Computed values

According to DFT-PBEsol, P on N's site next to a vacancy of N in wurtzite GaN (P63mc) (in the lowest form on its migration path) (remark: a rival form or path lies close; not checked against measurements) has a relaxation volume for q = +1, EF at the VBM of 12.4 Å3 and an Ω_rel for q = +1 with EF at the conduction-band minimum of 18.0 Å3. According to r2SCAN+rVV10, an isolated slab with 6 metal-atom layers built from bulk P42/nmc Hf₀.₅Zr₀.₅O₂ in the (110) orientation (orientation referred to a 3.6 Å × 3.6 Å × 5.2 Å cell, cation planes alternately Hf and Zr, 1 surface O replaced 1:1 with NH per 26 Å² on each face) (remark: not checked against measurements) has an E_rel of the parent crystal (reference: bulk monoclinic P21/c) of 94.9 meV per cation.